- ScMoO2(11-20) (R-3m, No. 166), film 4.5 angstroms in thickness: r²SCAN (remark: doubtful: a missing or small moment may come from starting with too little spin, or none) surface energy 0.90 J/m²
- Mg2La8In(001) (C2/m, No. 12), film 15.2 angstroms in thickness: GGA-PBEsol WF 3.11 eV
- Y3Pd2Sn3(10-10) (P-62m, No. 189), film 6.5 angstroms in thickness: GGA-PBEsol surface energy 1.43 J/m²
- Zr5Mo (P4/mmm, No. 123), point defect Ta_Zr (next to 4 Mo and 9 Zr), 1 in every 20 substituted: SG4 density of states N(E) averaged over approximately E_F ± 0.4 eV 1.478 states/eV per atom
- HfWTi2O8, (100) film, about 10 Å thick ({100} on the underlying tetragonal axes): HSE (remark: doubtful) calculated band gap E_g 0.25 eV
- FeGa3 (P42/mnm), Hg substituting for Ga (3-fold site), 1 in 24: r²SCAN (remark: doubtful) total spin magnetic moment of the cell 1 μB, highest spin moment of any atom 0.999 μB
- Ti5Ru4Ga (P4/mmm), neutral Ru-on-Ga antisite, 40-atom cell: HSE density of states N(E) averaged over approximately E_F ± 0.4 eV 0.287 states/eV per atom
- BaNiSi (P4/nmm, No. 129): GGA-PBEsol formation energy -0.53 eV per atom
- Bi2Sb4SeTe8 (C2/m, No. 12): SevenNet-0+D3(BJ) (machine-learned potential) lowest ω_opt(Γ) (< 0 if imaginary) 30.21 1/cm
- BaGa (I4/mmm, No. 139), point defect Sn_Ga, 3.12% Sn substitution: r²SCAN cell parameter a 7.461 angstrom, c 9.338 angstrom, avg. dopant–NN distance (2 neighbors) 2.829 angstrom, atomic volume change ΔΩ/Ω_0 0.996 %
- CrIr3 (P63/mmc, No. 194): r²SCAN C13 157.2 GPa, C33 598.6 GPa, C44 128.8 GPa, highest spin moment of any atom 1.976 μB, Poisson's ratio (Voigt–Reuss–Hill average) 0.263, longitudinal acoustic velocity (polycrystalline average) 5.339 km/s
- TaNbWMo (Cmm2, No. 35), point defect Mn_Ta, 1 in every 9 substituted: GGA-PBEsol (remark: doubtful) energy of substitution 0.32 eV
- BaIrNiCu (R3m, No. 160): DFT-LDA calculated band gap E_g 0.00 eV
- Pd3CuIn2 (P4/mmm): HSE12s density of states N(E) averaged over approximately E_F ± 0.2 eV 0.303 states/eV per atom
- IrRhNi2Al4 (R-3m, No. 166): GGA-PBEsol formation energy -0.80 eV per atom
- SrCaNI(11-20) (R-3m, No. 166), film 5.8 angstroms in thickness: PBEsol+D3(BJ) CBM depth below vacuum 1.96 eV